cubic barium stannate [Pm-3m]
functional: r2SCAN0
lattice constant a: 4.101 Å
experiment: a = 4.117 Å (cubic)

DyCuGe [P63mc]
functional: revPBE+D3
volume: 17.9 Å³ per atom